Computed values

Task: estimate the DFT-HSE06 result for the point defect Sr_Zr in monoclinic zirconium(IV) oxide (total magnetization (μB): 0 for q = 0, 1 for q = -1, metastable minimum for q = -1) (remark: one charge is never the lowest (negative U); one vibration describes it poorly; from an extrapolated curve; such values missed their lab check).
Answer: Huang Rhys factor (charge 0, from the geometry of charge -1) 39